{"formula": "Ni1 Sb3", "sg": "Im-3", "xc": "optB86b-vdW", "DOS near EF (about ±0.4 eV) [states/eV per atom]": 0.512}
{"formula": "Al1 Cr2 N4 W1", "sg": "P3m1", "xc": "DFT-PBEsol", "remark": "doubtful", "DOS near EF (about ±0.4 eV) [states/eV per atom]": 0.609}
{"formula": "Fe3 Ge1 Mn6 Si2", "sg": "P-3m1", "case": "(0001) plane strained biaxially by -0.75%", "xc": "LAK", "DOS near EF (about ±0.4 eV) [states/eV per atom]": 0.465, "spin polarization around the Fermi energy [%]": 7.90, "maximum atom-resolved spin moment [μ_B]": 2.924}
{"formula": "C1 N3 Ti4", "sg": "Pmmm", "xc": "DFT-PBEsol", "DOS near EF (about ±0.4 eV) [states/eV per atom]": 0.358, "arithmetic mean of the Voigt and Reuss shear moduli [GPa]": 205.6, "polycrystalline Young's modulus (Hill) [GPa]": 499.8}